Simulation summary

We ran HSE06 on Hf2C in P-3m1 (on the lattice of Ta2C) and found that its bulk modulus B is 266 GPa.
When C4OZr5 in R-3m, rhombohedral is calculated with SevenNet-l3i5 (machine-learned potential), the wavenumber of the lowest-lying optical phonon at the Brillouin zone centre (negative if imaginary) is 71.43 cm^-1.
When ordered Mg0.2Zn0.8S0.6Se0.4 in Imm2, orthorhombic is calculated with PET-OMat-S (machine-learned potential), the Hill shear modulus is 27.30 GPa, the polycrystalline Young's modulus (Hill) is 71.20 GPa, the Poisson's ratio (Voigt–Reuss–Hill average) is 0.304, the polycrystalline longitudinal elastic wave velocity vl is 4.889 km/s, the shear sound speed (polycrystalline) is 2.595 km/s and the Debye characteristic temperature from elastic data is 307.6 K.
We ran optB88-vdW on BaCu2O2 in I4_1/amd, tetragonal (+2% uniaxial strain along [100]) and found that its me* is 0.32 m_0.
We ran r2SCAN on alpha-NbO2 (+1% biaxial strain in the (001) plane, other dimensions held) (remark: without LO-TO splitting) and found that its ω_max(Γ) is 759 cm^-1.
We ran N12 on Po2Rb2Zn in Ibam, orthorhombic and found that its me* is 0.14 m_0.
We ran PET-OMat-S (machine-learned potential) on Au8Cd3 in C2/m and found that its bulk modulus B is 110 GPa.
When LiSnYb in P-6m2, hexagonal is calculated with MACE-MPA-0 (machine-learned potential), the c44 is 19.18 GPa, the Poisson's ratio (Voigt–Reuss–Hill average) is 0.226, the polycrystalline longitudinal elastic wave velocity vl is 3.183 km/s, the shear sound speed (polycrystalline) is 1.893 km/s and the Debye characteristic temperature from elastic data is 214.6 K.
When Pt2Sn3 in R-3c is calculated with MACE-MPA-0 (machine-learned potential), the enthalpy of formation is -0.5 eV/atom.
When Co5Ni3 in Cmmm (+2.25% uniaxial strain along [100]) is calculated with PBEsol+DMFT, the largest lasting magnetic moment of any d shell in the paramagnetic regime is 1.032 μB, the largest instantaneous d-shell magnetic moment is 1.681 μB and the QP mass enhancement is 2.611.
We ran r2SCAN+D3(BJ) on XeC2O4F2 in C2/m (at 6 GPa) (remark: doubtful) and found that its hole conductivity effective mass (directional harmonic mean) is 2.644 m_0.
When C6H2B2Cl2S4 in P-1 (at 2 GPa) is calculated with HSE06+D3, the calculated direct gap Eg,dir is 4.104 eV.
We ran HSE06 on O12Se3W in C2, monoclinic (+2% uniaxial strain along [001]) and found that its d_max from O to its first coordination shell is 1.921 Å and its average lateral strain is -0.443 %.
When AgCl3Mg in P-31m, trigonal is calculated with PBEsol, the relative total energy (R-3 phase taken as zero) is -2.61 meV/atom.
We ran PBEsol on AgCo2Cu4Mg in Pmm2, orthorhombic (on the lattice of Co2Cu4AgAl) and found that its net magnetization is 0.3 μB per atom.
We ran PBEsol on Co4RuZr in F-43m, cubic (+2% biaxial strain in the (001) plane) and found that its net magnetization is 1.1 μB per atom.